sodium sulfhydrate (#87) (ε_biax = -1.2% in the (001) plane) was studied in SevenNet-0 (machine-learned potential), where its energy relative to the unstrained cell equals 0.829 meV/atom and its mean in-plane stress, positive in tension equals -0.617 GPa.